Simulation summary

## clean (100) surface of ZrN, etch step CHF3(g) → CHF2 (on 2 Zr) + F (on 1 Zr) (CHF3 breaking its C-F bond), 1.36 nm² cell
r2SCAN+rVV10 results
remark: its electronic state is in doubt
atomic charge of the reacting Zr atom at the transition state from Bader analysis: 2.15 e
atomic charge of the reacting N atom at the transition state from Bader analysis: -1.90 e
atomic charge of the reacting C atom at the transition state from Bader analysis: 1.54 e
atomic charge of the reacting F atom at the transition state from Bader analysis: -0.64 e